First-principles data

## TiNbRu2 in Fm-3m, at a pressure of 5 GPa
GGA-PBEsol results
mean Fermi velocity: 3.513 10⁵ m/s

## AuYO2 in P4mm
r²SCAN results
mean Fermi velocity: 2.300 10⁵ m/s

## AgNS2 in Imm2
revTPSS results
mean Fermi velocity: 4.679 10⁵ m/s

## TiPt2Pd in P4mm
GGA-PBEsol results
mean Fermi velocity: 3.821 10⁵ m/s
largest spin moment on one atom: 0.000 μB
spin polarisation near the Fermi level: -0.99 %

## Ti2SiGe in P-6m2, (0001) biaxial strain, ε∥ = -2.4%, ε⊥ = 0
r²SCAN results
mean Fermi velocity: 3.907 10⁵ m/s
energy relative to the unstrained cell: 15.37 meV/atom
mean in-plane stress, positive in tension: -5.949 GPa

## CuSnO2 in P4mm
rVV10 results
mean Fermi velocity: 3.729 10⁵ m/s

## InGaPSb in P3m1
DFT-LDA results
remark: doubtful
mean Fermi velocity: 3.629 10⁵ m/s

## LiAgGa2 in Fm-3m
r²SCAN results
remark: doubtful
mean Fermi velocity: 12.13 10⁵ m/s

## FeCoPdNi in Pmmm
GGA-PBE results
mean Fermi velocity: 3.439 10⁵ m/s
spin polarisation near the Fermi level: -60.82 %
largest spin moment on one atom: 2.966 μB

## CuAu-type LiBi, at a pressure of 2 GPa
GGA-PBEsol results
mean Fermi velocity: 14.45 10⁵ m/s

## CuSiSb2 in P4/mmm
rev-vdW-DF2 results
remark: doubtful
mean Fermi velocity: 9.998 10⁵ m/s

## delta-NbN
AM05 results
remark: doubtful
mean Fermi velocity: 8.455 10⁵ m/s